{"compound": "HfTiNi2SiGe", "space_group": "Cm", "method": "r2SCAN meta-GGA", "enthalpy of formation [eV per atom]": -0.80}
{"compound": "Ga3SiCN3", "space_group": "Pm, No. 6", "system": "neutral vacancy on the carbon sublattice (VC), 32-atom cell", "method": "HSE06 hybrid DFT", "computed largest gap near E_F [eV]": 1.698, "computed energy gap between occupied and unoccupied states [eV]": 0.732, "cell spin magnetic moment [Bohr magnetons]": 2, "largest local spin magnetic moment μ_spin [Bohr magnetons]": 0.103}
{"compound": "HfSn3S6Se2", "space_group": "C2/m", "system": "Br substituting for S (next to 3 Sn), 1 in 12", "method": "rVV10", "computed energy gap between occupied and unoccupied states [eV]": 0.000}
{"compound": "ordered Mg0.5Cd0.25Hg0.25Te", "space_group": "I-4, No. 82", "system": "antimony incorporated on the tellurium sublattice (SbTe), 1 in 16", "method": "r2SCAN meta-GGA", "substitutional energy [eV]": 1.90}
{"compound": "SnRa2(111) slab", "space_group": "Fm-3m, No. 225", "system": "9.8 Å film", "method": "r2SCAN meta-GGA", "nearest-neighbor distance averaged over all atoms [Å]": 3.758, "z_max − z_min of the slab's atomic positions [Å]": 7.603, "shortest interatomic distance [Å]": 3.755}
{"compound": "InCsBr3", "space_group": "P-1, No. 2", "system": "selenium incorporated on the bromine sublattice (SeBr) (site 1 of 3), 1 in 18", "method": "HSE06 hybrid DFT", "computed energy gap between occupied and unoccupied states [eV]": 1.278, "cell spin magnetic moment [Bohr magnetons]": 1, "largest local spin magnetic moment μ_spin [Bohr magnetons]": 0.331}
{"compound": "MoTaS4", "space_group": "Pmma, No. 51", "system": "2D form, 1 layer", "method": "vdW-DF-cx", "density of states within about 0.2 eV of the Fermi energy [states/eV per atom]": 0.459}
{"compound": "ordered CaZnSi0.5Ge0.5(11-20) slab", "space_group": "P-6m2, No. 187", "system": "8.4 Å film", "method": "HSE06 hybrid DFT", "computed energy band gap [eV]": 0.69}
{"compound": "Al2W3Zr3C4", "space_group": "P3m1, No. 156", "system": "niobium incorporated on the zirconium sublattice (NbZr) (site 2 of 3), 1 in 12", "method": "HSE03", "density of states within about 0.4 eV of the Fermi energy [states/eV per atom]": 0.351}
{"compound": "CuNi2(100) slab", "space_group": "C2/c, No. 15", "system": "9.5 Å film", "method": "HSE06 hybrid DFT", "remark": "doubtful: the cells may be in different spin or electronic states, so their differences needn't come from the stated change", "magnetic moment per atom [μB per atom]": 0.63}
{"compound": "Sc5SbTe4", "space_group": "I4/m", "system": "(001) surface, 8.7 Å film", "method": "HISS", "computed energy band gap [eV]": 0.00}
{"compound": "SiO2", "space_group": "Cmc21", "system": "neutral O interstitial, 24-atom cell, O-rich", "method": "r2SCAN meta-GGA", "ΔE_f [eV]": 2.05}
{"compound": "Ni3CoGe2Si2", "space_group": "Amm2, No. 38", "system": "neutral hydrogen at an interstitial site (H_i), 32-atom cell, from the pure elements", "method": "r2SCAN meta-GGA", "ΔE_f [eV]": 0.80}
{"compound": "ReKO4", "space_group": "C2/c, No. 15", "system": "strontium incorporated on the potassium sublattice (SrK), 1 in 4", "method": "PET-OMat-S (machine-learned potential)", "substitutional energy [eV]": -1.47}
{"compound": "Ti2TeSe6", "system": "vanadium incorporated on the tellurium sublattice in a sheet, 1 in 5", "method": "DFT (PBEsol)", "computed energy gap between occupied and unoccupied states [eV]": 0.000}
{"compound": "Bi2ZnO4(010) slab", "space_group": "C2/m, No. 12", "system": "8.5 Å film", "method": "HSE06 hybrid DFT", "ionization potential (IP) [eV]": 5.85}